Simulation summary

According to ωB97M-V//ωB97X-D3(BJ), the gas-phase dissociation SbCl3(py)⁻ (in loosely held pieces) → SbCl2(py)⁻ (as loosely held pieces) + Cl (py: pyridine) (remark: not checked against measurements) has a reaction energy for dissociation at 0 K of 3.24 eV. At the ωB97M-V//r2SCAN+rVV10 level, Ti(OiPr)4 adsorbed on fluorinated rutile TiO2(110), with 5.2 terminal F and 5.2 bridging F per nm² (coverage 0.65 per nm², reacted: split into TiC9H21O3 (on F) and C3H7O (on Ti), 1 Ti-O bond opened) (remark: not checked against measurements; depends on the slab's thickness; the surface is metastable, as it has a lower form; other products may be lower) shows a reactive chemisorption energy, gas-phase reference (negative = exothermic) of -1.79 eV. At the r2SCAN on HSE06 geometries level, the F-vacancy pair (F_O–V_O) in HfSiO4 (I41/amd, #141) (charge -2, spin 1/2, about Cs symmetry, nucleus: O with 1 Si at 1.75 Å and 2 Hf at 2.08 to 2.20 Å, 3.91 Å from the atom with the most spin, mean of 2 alike) (remark: in a test radical the isotropic part was over 25% off the all-electron value) shows a ¹⁷O hyperfine coupling (Axx + Ayy + Azz)/3 of -25.6 MHz and a uniaxial hyperfine constant b of the oxygen-17 nucleus (A∥ = a + 2b) of -1.73 MHz. At the rev-vdW-DF2 level, cleavage of SiH3Cl* into SiH3* + Cl* on a CoSi2(111) slab terminated by Si and pre-covered by 3.6 CO per nm² (lateral cell area: 1.12 nm²) shows a r(Si···Cl) of the scissile bond in the transition structure of 2.32 Å, an absolute value of the transition-state imaginary frequency, frozen slab of 208 cm⁻¹, a net Bader charge of the adsorbate at the transition state of -0.19 e and a ΔE_ZPE‡ for the forward reaction of -0.02 eV.